Computed values

KCaPd2H6 (Fm-3m) / GGA-PBEsol / formation energy: -0.44 eV/atom
lead metaborate (#21) / GGA-PBE / computed least direct gap: 2.51 eV